| Crystal | Case | Method | Remark | Result |
|---|---|---|---|---|
| interstitial C near the interface of Al2O3 on 4H-SiC(0001) | 0.6 Å into the amorphous Al2O3 from interface 2, the C face, (000-1), of 4H-SiC against Al2O3, bonded to 1 C + 1 O at charge +2, bonded to 1 Al + 1 C + 1 O at charge -4 | HSE06 | one site in one model; includes a wider rearrangement of the stack; not converged with the cell's size; this method missed its lab check | transition level above valence band of 4H-SiC (0/-4) 1.96 eV; transition level below conduction band of 4H-SiC (0/-4) 1.17 eV; transition level above valence band of amorphous Al2O3 (0/-4) 4.35 eV; transition level below conduction band of amorphous Al2O3 (0/-4) 1.09 eV |
| near-interface hydrogen interstitial in SiO2/4H-SiC(1-100) | 5.6 Å into the 4H-SiC from interface 2, bonded to 1 C at charge +1, bonded to 4 Si at charge -1 | TASK | one site in one model; a metastable level in HSE06; the same calculation in HSE06 missed its lab check | transition level above valence band of 4H-SiC (+1/0) 2.20 eV; transition level above valence band of 4H-SiC (0/-1) 0.68 eV |